Simulation summary

r2SCAN+rVV10 run on orthorhombic Cs2PtSb2 (Cmcm, No. 63) finished: volumetric mass density = 6.10 g cm⁻³, formation energy with respect to competing phases = -21 meV per atom, cohesive energy of the solid = 3.26 eV atom⁻¹
r2SCAN+rVV10, for the best-conducting or the mean polarisation run on trigonal Y2BiI2 (P-3m1, No. 164) finished: interband onset energy (interband ε₂ = 1, best-conducting or average polarisation) = 1.25 eV, lowest plasmon excitation energy (polarization-averaged or polarized along the best-conducting direction) = 1.19 eV
PBEsol, quasi-harmonic to first order run on hexagonal YbCuAs (P6_3/mmc, No. 194) finished: PBEsol coefficient of linear thermal expansion (CLTE) at room temperature, averaged over the three axes = 14.7 ppm/K, mean linear CTE (300–1000 K, PBEsol) = 15.5 ppm/K, Grüneisen γ (PBEsol, 300 K) = 1.43, PBEsol thermal pressure coefficient at room temperature = 3.15 MPa/K
PBE0 run on orthorhombic RbBi2F7 (Cmm2, No. 35) finished: computed smallest direct gap = 6.36 eV, volumetric mass density = 5.65 g cm⁻³
r2SCAN+rVV10, from the optical spectrum run on Hg3I (I4/mmm) finished: conduction-electron plasma energy = 2.32 eV
r2SCAN+rVV10 run on tetragonal Ca5Sb2O2 (P4/mmm, No. 123) finished: average effective mass of the heavier carrier = 0.32 m0
r2SCAN+rVV10 run on monoclinic ordered In0.5Al0.5F2 (C2/c, No. 15) finished: volumetric mass density = 4.61 g cm⁻³, formation energy with respect to competing phases = 22 meV per atom, cohesive energy of the solid = 4.87 eV atom⁻¹
r2SCANh run on orthorhombic Zn4Ge3Mo3O16 (Pmn2_1, No. 31) finished: computed band-gap energy = 2.86 eV
DFT (r2SCAN) run on hexagonal Mg2PtGe (P6_3/mmc, No. 194) finished: volumetric mass density = 7.46 g cm⁻³, formation energy with respect to competing phases = 9 meV per atom, cohesive energy of the solid = 3.85 eV atom⁻¹, electronic DOS g(E_F) = 0.18 per eV per atom
DFT (r2SCAN) run on orthorhombic ScB2C2 (Pbam, No. 55) finished: volume per atom = 9.2 Å³/atom
r2SCAN+rVV10 with independent particles and HSE06's gap, at long wavelengths run on orthorhombic CsBr4Cl (Cmcm, No. 63) finished: zero-frequency birefringence at the independent-particle level = 0.720, static refractive index in the independent-particle approximation = 2.05
DFT (r2SCAN) run on Pd3IrTe4 (P-3m1), wavelength: 633, thickness: 10 finished: average C_abs/V of a small sphere in water (λ = 400–700 nm) = 28.8 μm² per μm³, average C_abs/V of a small sphere in water (λ = 700–1350 nm) = 4.0 μm² per μm³, ⟨ε_2^inter⟩ (λ = 800–2500 nm) = 50.3
r2SCAN+rVV10 run on PbCl2-type barium bromide chloride finished: lowest optical phonon frequency = 52 cm⁻¹, highest phonon frequency = 224 cm⁻¹
the Bethe-Salpeter equation (on r2SCAN's bands) run on trigonal YSbBr6 (P-31m, No. 162) finished: S_1 exciton binding energy (BSE) = 0.735 eV, splitting between the lowest singlet and the lowest bright exciton = 0.000 meV, total oscillator strength of the lowest bright exciton = 0.75 per nm³, oscillator strength of the first bright exciton along its strongest polarization direction = 1.1 per nm³, singlet–triplet exchange splitting of the lowest exciton = 601.9 meV
DFT (r2SCAN) run on tetragonal ScCoC2 (P4/nmm, No. 129) finished: formation energy from the elements = -0.35 eV atom⁻¹
r2SCAN+rVV10 run on trigonal Bi2Ga3Te6 (P-3m1, No. 164) finished: volumetric mass density = 6.41 g cm⁻³, formation energy with respect to competing phases = 25 meV per atom, cohesive energy of the solid = 2.98 eV atom⁻¹
DFT (r2SCAN) run on rutile germanium dioxide (P4_2/mnm, No. 136) finished: largest principal effective mass of holes = 1.88 m0, splitting between the top two valence bands at the VBM = 0.82 eV, minimum interband spacing to the next-higher band over near-edge electron states = 4.07 eV, smallest energy separation to the next band among states near the valence band maximum = 0.72 eV, splitting between the spin-up and spin-down conduction band minima = 0.00 eV, energy separation between the VBM and the opposite-spin valence band edge = 0.00 eV
r2SCAN+rVV10 run on tetragonal Hf5AlPb2 (I4/mcm, No. 140) finished: volumetric mass density = 13.02 g cm⁻³, formation energy with respect to competing phases = -31 meV per atom, cohesive energy of the solid = 5.70 eV atom⁻¹, electronic DOS g(E_F) = 0.77 per eV per atom
the Bethe-Salpeter equation (on r2SCAN's bands) run on monoclinic Ge(NH3)F2 (Cm, No. 8) finished: S_1 exciton binding energy (BSE) = 1.477 eV, splitting between the lowest singlet and the lowest bright exciton = 0.000 meV, energy of the first non-dark singlet exciton relative to the lowest singlet = 0.000 meV, total oscillator strength of the lowest bright exciton = 3.28 per nm³, oscillator strength of the first bright exciton along its strongest polarization direction = 9.8 per nm³, singlet–triplet exchange splitting of the lowest exciton = 1644.2 meV
DFT (r2SCAN) run on orthorhombic Sc3MnC4 (Immm, No. 71) finished: largest site-resolved magnetic moment = 2.56 Bohr magnetons, magnetization = 0.00 T, absolute value of the spin polarization at E_F = 0.0 %, energy gain of the FM state over the most stable alternative spin configuration = -43 meV per magnetic atom
DFT (r2SCAN) run on tetragonal YBi2O4Cl (P4/mmm, No. 123) finished: optical dielectric constant = 5.07, frequency of the softest optical mode at the Brillouin-zone center = 57 cm⁻¹, max. Gamma-point phonon frequency (incl. LO/TO splitting) = 554 cm⁻¹
a calculation of effective masses (r2SCAN on HSE06's structure, without spin-orbit coupling) run on chernovite-(Y) (yttrium arsenate) finished: r2SCAN-calculated average m_h* = 3.27 m0, conduction-band density of states effective mass = 0.49 m0, electron effective mass in the lightest direction = 0.47 m0, effective electron mass m_n* in the direction of largest mass = 0.51 m0, CB to CB+1 separation ΔE at the CBM k-point = 2.00 eV, m*_DOS,h = 5.19 m0
DFT (r2SCAN) run on tetragonal YbNiBN (P4/nmm, No. 129) (remark: the magnetic order is undecided) finished: magnetization M = 0.00 μ_B/atom
DFT (r2SCAN) run on defect chalcopyrite ZnGa2S4 (I-4) (remark: without LO-TO splitting) finished: top zone-centre optical mode = 365 cm⁻¹